With N12, we obtain for a neutral molybdenum antisite on the niobium site (Mo(Nb)) in MoW₆Nb (space group P4/mmm, No. 123) (supercell of 32 atoms) a density of states within about 0.4 eV of the Fermi level of 0.456 states/eV per atom.

Calculations on ZnSc₆Te₂ (space group P6̄2m, No. 189) with r2SCAN+SOC yield a density of states within about 0.4 eV of the Fermi level of 1.034 states/eV per atom.